Calculated properties

Within r2SCAN+rVV10, Bi3Ni (Im-3) is found to have a states at the Fermi level per eV per atom of its element (Ni 3d) of 0.68, a states at the Fermi level per eV per atom of its element (Bi 6s) of 0.083 and a states at the Fermi level per eV per atom of its element (Bi 6p) of 0.48.
Within r²SCAN, GaIn2Ag3 (Cmcm) is found to have a states at the Fermi level per eV per atom of its element (Ag 4d) of 0.051, a states at the Fermi level per eV per atom of its element (In 5s) of 0.11, a states at the Fermi level per eV per atom of its element (In 5p) of 0.43, a states at the Fermi level per eV per atom of its element (Ga 4s) of 0.11 and a states at the Fermi level per eV per atom of its element (Ga 4p) of 0.47.